DFT results

| compound | symmetry | system | method | remark | weakest principal silicon-29 hyperfine coupling [MHz] | median-magnitude eigenvalue of A(²⁹Si) [MHz] | ²⁹Si principal hyperfine coupling constant of largest magnitude [MHz] |
|---|---|---|---|---|---|---|---|
| c-Si | - | complex of an interstitial carbon atom and antimony at a substitutional site, charge 0, spin 1/2, about Cs symmetry, nucleus: Si with 4 Si at 2.33 to 2.36 Å, 3.71 Å from the atom with the most spin, mean of 2 alike | HSE06 | the isotropic part lacks core polarization | -19.8 | -20.7 | -29.3 |
| beta-Si3N4 | P63/m | substitutional chromium on the silicon site, charge 0, spin 1, about Cs symmetry, nucleus: Si with 4 N at 1.71 to 1.74 Å, 2.94 Å from the atom with the most spin, mean of 4 alike | HSE06 | the isotropic part lacks core polarization | -7.03 | -7.28 | -9.78 |
| 4H-SiC | P63mc | substitutional magnesium on the silicon site, 4H polytype, charge -1, spin 1/2, on the quasi-cubic site of Si, about Cs symmetry, nucleus: Si with 4 C at 1.85 to 1.89 Å, 1.85 Å from the atom with the most spin, mean of 2 alike | HSE06 | the isotropic part lacks core polarization | 27.4 | 28.4 | 29.8 |
| low quartz (SiO2) | - | complex of substitutional nitrogen on the oxygen site and substitutional gallium on the silicon site, charge 0, spin 1, about C1 symmetry, nucleus: Si with 3 O at 1.59 Å and 1 N at 1.77 Å, 1.77 Å from the atom with the most spin | HSE06 | the isotropic part lacks core polarization | 24.9 | 27.3 | 27.4 |